Simulation summary

PET-MAD-S 1.6 (machine-learned potential) predicts that monoclinic BiAg$_4$Ca$_2$Ba$_2$Sb$_3$ (Cm) has a volume of 28.9 Å³ per atom.
r2SCAN-L gives tetragonal Rh-Ni-Cu compound Rh$_3$NiCu$_2$ (P4mm) a density of states within about 0.2 eV of the Fermi level of 1.270 states/eV per atom.
WC predicts that ScAgLi2 (Fm-3m) has a volume of 16.9 Å³ per atom.
rVV10 predicts that tetragonal Mn-Pt-Zn compound MnPt$_5$Zn$_4$ (P4/mmm) has a density of states within about 0.2 eV of the Fermi level of 0.294 states/eV per atom, a spin polarisation near the Fermi level of -7.14 %, a shear modulus (Hill average) of 60.52 GPa, a Young's modulus (Hill average) of 161.8 GPa, an elastic constant C11 of 271.2 GPa and an elastic constant C12 of 94.43 GPa.
LDA predicts that SrAg6As2 (P4/mmm) has a calculated band gap of 0.00 eV.
PBEsol gives Ta3As4 (I4/mmm) a density of states within about 0.2 eV of the Fermi level of 0.359 states/eV per atom.
r2SCAN gives scheelite-type ZnSrF$_4$ (+0.5% biaxial strain in the (100) plane) a median energy of the optical transitions of 14.29 eV, an energy relative to the unstrained cell of -0.015 meV/atom and a mean in-plane stress, positive in tension of 0.318 GPa.
PBE0 gives triclinic rubidium chromium tin selenide (RbCrSnSe$_4$) (P1) (P1 order with 67% unlike pairs) a net magnetic moment of 0.43 μB per atom.